First-principles data

## NiBi12O20 in #197, (3 0 1) surface plane, terminated by Bi over Bi and 3 O
r²SCAN results
magnetization integrated within the sphere around each topmost O atom: 0.08 μB
magnetization integrated within the sphere around each topmost Ni atom: 1.80 μB

## ZnSr2P2 in #36, P vacancy (VP), 4a site (0, 0.44, 0.8), most favorable growth conditions for the defect
r2SCAN+rVV10 with HSE06 band edges results
remark: further charges may be stable
formation energy for E_F in the middle of the band gap: 1.21 eV

## calcium magnesium pyrophosphate (CaMgP2O7) in #2, Mg antisite on the Ca site (MgCa)
r2SCAN with HSE06 band edges results
E_ZPL (electron capture, initial charge +1): 5.90 eV
structural relaxation energy after a defect of charge +1 captures an electron: 1.58 eV
mean energy of the phonons coupled to electron capture by a center of charge +1: 84 meV
S (Huang–Rhys, lower bound) for e⁻ capture at q = +1: 18.9
classical barrier height E_b for radiationless electron capture at defect charge +1: 2.96 eV
PL band maximum ħω_max for radiative capture of a CBM electron in charge state +1: 4.33 eV

## Ga4SiO8 in #12, Si antisite on the Ga site (SiGa), 4i site at (0.46, 0, 0.28)
DD-RSH-CAM results
transition level ε(0/+) measured from the VBM: 6.28 eV
transition level ε(0/+) measured down from the CBM: 0.04 eV

## MgV4O10·4H2O in #2, (1 0 1) surface plane, terminated by OH over H, from the bulk band edges
r2SCAN+U results
EA: 3.98 eV

## monteponite (cadmium oxide), Li interstitial (Li_i)
r2SCAN with HSE06 band edges results
transition level ε(0/+) measured from the VBM: 0.89 eV
transition level ε(0/+) measured down from the CBM: 0.01 eV

## Sc5Ge2Te2 in #64, interstitial Sc (Sc_i) diffusion, path: the easiest that leads in all three directions
r2SCAN on a learned potential's paths results
3D migration barrier: 1.36 eV

## WOF3 in #19, (0 0 1) surface plane, terminated by a half-occupied layer of F over W
r2SCAN+U results
occupied surface-state level above the bulk VBM: 0.33 eV
direction-averaged surface stress (tensile positive): -0.6 N/m

## Ga2TeS2 in #9, Co substitutional on Ga (CoGa), 4a site (0, 0.07, 0), most favorable growth conditions for the defect
r2SCAN+rVV10 with HSE06 band edges results
E_f(q = +2, E_F = E_VBM): 1.35 eV
E_f(q = +1, E_F = E_VBM): 1.07 eV
E_f(q = 0, E_F = E_VBM): 1.20 eV
E_f(q = -1, E_F = E_VBM): 1.95 eV
E_f(q = -2, E_F = E_VBM): 4.27 eV
E_f(q = -3, E_F = E_VBM): 7.15 eV

## In4GeS4 in #205, (1 0 0) surface plane, terminated by S over 2 In, from the bulk band edges
r²SCAN results
EA: 4.56 eV

## MgZnSeS in R3m, F on S's site, in the growth that favours it most
r2SCAN with HSE06 band edges results
remark: further charges may be stable
formation energy for E_F in the middle of the band gap: 1.23 eV

## Sm(IO3)3 in P21/c, S on O's site, site 4e at 0.36 0.66 0.05
r2SCAN with HSE06 band edges results
remark: further charges may be stable
emission FWHM at 300 K for electron capture in charge state +1: 0.58 eV